{"compound": "NbSi3C2Ge2", "space_group": "Amm2", "method": "DFT (PBEsol)", "volume [A^3/atom]": 15.6}
{"compound": "Ba3HfTi2O9", "space_group": "Pmm2", "system": "+2.4% (100) biaxial strain", "method": "DFT (PBE)", "⟨σ∥⟩ (tension positive) [GPa]": 5.032}
{"compound": "PZO", "space_group": "Amm2", "method": "HSE06@PBE", "calculated energy gap [eV]": 3.71}
{"compound": "HfZr3O8", "space_group": "I-42m", "method": "PBE0", "calculated energy gap [eV]": 6.60}
{"compound": "RhNi2", "space_group": "P-3m1", "method": "DFT (PBEsol)", "formation enthalpy [eV/atom]": 0.07}
{"compound": "Li3WF6", "space_group": "Fm-3m", "method": "LAK", "electronic DOS in a window of about ±0.2 eV centered on the Fermi energy [states/eV per atom]": 1.572}
{"compound": "Mn2Mo", "space_group": "P6_3/mmc", "method": "DFT (PBE)", "theoretical density [g/cm3]": 9.218, "average distance from each atom to its closest neighbor [Å]": 2.455, "unit-cell parameter a [Å]": 4.704, "lattice constant c [Å]": 7.739, "average nearest-neighbor distance at the 6-coordinate Mn site [Å]": 2.370}
{"compound": "TaNb3", "space_group": "Pm-3n", "method": "MACE-MPA-0 (machine-learned potential)", "remark": "without LO-TO splitting", "highest Γ-point phonon frequency [cm⁻¹]": 252}